Calculated properties

At the r2SCAN meta-GGA level, La3Pt4Zn2 in #12 shows an absorption of a small sphere in water (400 to 700 nm) of 16 μm²/μm³ and an absorption of a small sphere in water (700 to 1350 nm) of 6.0 μm²/μm³. At the r²SCAN+rVV10 level, Cs2TiI4F2 in #12 shows a formation energy of -2.02 eV/atom.